{"compound": "GaP₃O₉", "space_group": "Cc", "method": "MACE-MPA-0+D3(BJ) (machine-learned potential)", "ΔHf [eV atom⁻¹]": -2.30}
{"compound": "TiNbSi2", "space_group": "Immm", "method": "rev-vdW-DF2", "remark": "doubtful: it includes the strain energy of another functional's geometry", "ΔHf [eV atom⁻¹]": -0.46}
{"compound": "InCu₃O₂", "space_group": "R3̄m", "method": "SevenNet-l3i5 (machine-learned potential)", "ΔHf [eV atom⁻¹]": -0.48}
{"compound": "HfTiN", "space_group": "Cmmm", "method": "PET-MAD-S 1.6 (machine-learned potential)", "ΔHf [eV atom⁻¹]": -1.41}
{"compound": "ZrO2", "space_group": "Pca21", "method": "DFT-PBE", "ΔHf [eV atom⁻¹]": -3.41, "lab value": "ZrO2 (phase not stated): formation enthalpy -1098.2 kJ/mol"}
{"compound": "HfZr5N6O3", "space_group": "Cm", "method": "DFT-PBEsol", "remark": "doubtful", "ΔHf [eV atom⁻¹]": -2.23}
{"compound": "SiGe₄C₇", "space_group": "Cm", "method": "DFT-PBEsol", "ΔHf [eV atom⁻¹]": 0.79}
{"compound": "ZnCdAl4O8", "space_group": "F-43m", "method": "AM05", "ΔHf [eV atom⁻¹]": -2.50}